1. H-terminated Si(001)-(2×1) under +1.5% in-plane strain, reaction Si3H8(g) + H* → SiH3* + Si2H6(g) (exchange with a surface group; the molecule's Si atom gives one of its own H atoms to the leaving group, and takes the surface's) at a surface Si atom, 2.44 nm² supercell: r2SCAN+rVV10 (remark: the saddle covers only part of the step) transition-state interatomic distance of the Si–Si bond made in the reaction 3.46 Å, TS bond distance Si-H, shorter of the two bonds formed in the reaction 1.58 Å, TS bond distance Si-H, longer of the two bonds formed in the reaction 2.09 Å, TS bond length of the Si–Si bond that is cleaved 3.02 Å, transition-state interatomic distance of the Si–H bond broken in the reaction, smaller of two values 1.53 Å, TS bond length of the longer of the two Si–H bonds that are cleaved 1.72 Å